Simulation summary

- CuSeS in P213, spin-orbit: if heavy: r²SCAN resistivity at 300 K of a square wire 8 nm wide in r2SCAN, with any correction for spin-orbit coupling 59.1 μΩ cm
- SrAgAl4Si2 in R-3m, spin-orbit: if heavy: r²SCAN resistivity at 300 K of a square wire 8 nm wide in r2SCAN, with any correction for spin-orbit coupling 39.4 μΩ cm